Simulation summary

* La2Pt4InSi3 in P-4m2, neutral vacant Si site (4-fold site), supercell size: 30 atoms, reference: pure elements: BEEF-vdW (remark: doubtful: it includes the strain energy of another functional's geometry) defect formation enthalpy ΔH_f 1.1 eV
* CaFe4Al8 in I4/mmm, neutral vacant Al site (10-fold site), supercell size: 26 atoms, reference: pure elements: hybrid DFT (HSE06) (remark: doubtful: it includes the strain energy of another functional's geometry) defect formation enthalpy ΔH_f 2.0 eV
* MgSn2ZnO4 in Pm, neutral Mg-on-Sn antisite (site 1 of 2), 32-atom cell, from the pure elements: TM (remark: doubtful: it includes the strain energy of another functional's geometry) defect formation enthalpy ΔH_f -1.9 eV
* RhAl6Ge2 in P31m, neutral Rh-on-Ge antisite, 54-atom cell, from the pure elements: DFT (PBEsol) defect formation enthalpy ΔH_f -2.1 eV
* InGeS3, neutral antisite Ge on the S sublattice (site 3 of 3) in a sheet, supercell size: 30 atoms, reference: pure elements: DFT (r2SCAN) defect formation enthalpy ΔH_f 2.4 eV
* ScAgTe2 in R3m, neutral vacant Ag site, supercell size: 28 atoms, reference: pure elements: DFT (PBEsol) defect formation enthalpy ΔH_f 0.2 eV
* MnCoGe in P31m, neutral Ge vacancy (next to 3 Co and 6 Mn), 27-atom cell, from the pure elements: hybrid DFT (HSE06) (remark: doubtful: it includes the strain energy of another functional's geometry) defect formation enthalpy ΔH_f 1.0 eV
* WCl4 in C2/m, neutral Cl interstitial, 40-atom cell, Cl-rich: optB88-vdW (remark: doubtful: it includes the strain energy of another functional's geometry) defect formation enthalpy ΔH_f 1.0 eV
* BSiPN4 in R3, neutral F interstitial defect, supercell size: 49 atoms, reference: pure elements: hybrid DFT (HSE06) (remark: doubtful: it includes the strain energy of another functional's geometry) defect formation enthalpy ΔH_f -0.7 eV
* Y3Pd4Ga4 in C2/m, neutral antisite Ga on the Pd sublattice (9-fold site), supercell size: 33 atoms, reference: pure elements: hybrid DFT (HSE06) (remark: doubtful: it includes the strain energy of another functional's geometry) defect formation enthalpy ΔH_f 0.6 eV
* IrCu2Al3 in P4/mmm, neutral antisite Ir on the Cu sublattice, supercell size: 24 atoms, reference: pure elements: DFT (r2SCAN) defect formation enthalpy ΔH_f -2.0 eV
* Mn2AuC in P6_3/mmc, neutral N interstitial defect, supercell size: 32 atoms, reference: pure elements: r2SCAN+rVV10 (remark: doubtful: it includes the strain energy of another functional's geometry) defect formation enthalpy ΔH_f 2.1 eV
* Sr2Au3Ga6 in P31m, neutral Au vacancy, 33-atom cell, from the pure elements: DFT (PBEsol) defect formation enthalpy ΔH_f 1.4 eV
* CaF2 in Pnma, neutral F vacancy (4-fold site), 24-atom cell, Ca-rich: DFT (PBEsol) defect formation enthalpy ΔH_f 0.8 eV
* MgSc2Pt2 in P4/mbm, neutral vacant Sc site, supercell size: 30 atoms, reference: pure elements: SevenNet-l3i5 (machine-learned potential) defect formation enthalpy ΔH_f 2.9 eV
* LiCaCl3 in R3c, neutral antisite Li on the Ca sublattice, supercell size: 40 atoms, reference: pure elements: r2SCAN+rVV10 defect formation enthalpy ΔH_f 5.4 eV
* LiZn2GaSe4 in I-42m, neutral vacant Se site, supercell size: 40 atoms, reference: pure elements: r2SCAN+D4 (remark: doubtful: it includes the strain energy of another functional's geometry) defect formation enthalpy ΔH_f 3.4 eV
* Ti3WAl2C2 in P3m1, neutral antisite W on the Al sublattice (next to 6 Al and 6 Ti), supercell size: 32 atoms, reference: pure elements: r2SCAN+SOC defect formation enthalpy ΔH_f 2.2 eV
* Hg5ZnSeTe5 in P1, neutral interstitial Zn, supercell size: 36 atoms, reference: pure elements: vdW-DF3-opt1 (remark: doubtful: it includes the strain energy of another functional's geometry) defect formation enthalpy ΔH_f 0.9 eV
* YAlSn2 in P4/mmm, neutral H interstitial, 32-atom cell, from the pure elements: DFT (PBEsol) (remark: doubtful) defect formation enthalpy ΔH_f 0.7 eV
* Zr8C4O3 in C2/m, neutral Zr vacancy (next to 3 C and 2 O), 30-atom cell, from the pure elements: GAM (remark: doubtful: it includes the strain energy of another functional's geometry) defect formation enthalpy ΔH_f 3.4 eV
* Pd5SnSi in P4/mmm, neutral vacant Si site, supercell size: 28 atoms, reference: pure elements: SCAN+rVV10 (remark: doubtful: it includes the strain energy of another functional's geometry) defect formation enthalpy ΔH_f 4.4 eV
* Hf2CoCu3Al2 in P3m1, neutral Cu vacancy (next to 3 Al, 1 Co, 3 Cu and 4 Hf), 32-atom cell, from the pure elements: hybrid DFT (HSE06) (remark: doubtful: it includes the strain energy of another functional's geometry) defect formation enthalpy ΔH_f 1.5 eV
* MnAu12Cu3 in P4/mmm, neutral antisite Cu on the Au sublattice (site 1 of 5), supercell size: 32 atoms, reference: pure elements: PET-OMat-S (machine-learned potential) defect formation enthalpy ΔH_f 0.1 eV